First-principles data

Q: What does DFT-PBE give for zinc blende NSc (remark: doubtful)?
A: The hole effective mass (harmonic mean over directions) is 1.760 m₀.

Q: What does DFT (r2SCAN) give for hexagonal NZr [P6_3/mmc, no. 194] (remark: doubtful: it includes the strain energy of another functional's geometry)?
A: The enthalpy of formation is -1.94 eV atom⁻¹.
In experiments on NZr (Fm-3m), the formation enthalpy is -87 kcal/mol (298 K).

Q: What does DFT-PBE give for a chlorine atom occupying an oxygen lattice site in CaC2-type BaO2 (10% Cl-doped)?
A: The net spin magnetic moment per cell is 0.998 μ_B and the maximum local spin moment is 0.550 μ_B.

Q: What does DFT-PBE give for neutral antisite indium on the aluminum sublattice in rhombohedral Al3In [R-3m, no. 166] (In-rich chemical potentials, 36 atoms per supercell, biaxial ε_∥ = -1.5% in (111))?
A: The energy of formation is 0.53 eV.

Q: What does DFT (LDA) give for a tantalum atom occupying a tungsten lattice site (site 4 of 4) in trigonal S5Se3W4 [P3m1, no. 156] (1-in-12 replacement) (remark: doubtful)?
A: The net spin magnetic moment per cell is 0.002 μ_B and the maximum local spin moment is 0.001 μ_B.

Task: estimate the DFT (LDA) result for the (110) surface of diamond cubic Si [Fd-3m] (5.8 Å film, hydrogen-capped).
Answer: electron affinity 3.58 eV

Q: What does revTPSS give for tetragonal GaSb [I-4m2, no. 119]?
A: The density of electronic states g(E) within roughly 0.4 eV on either side of the Fermi level is 0.380 states/eV per atom.

Q: What does hybrid DFT (HSE06) give for WMoTe4 [Pmma]?
A: The computed direct band gap is 1.274 eV.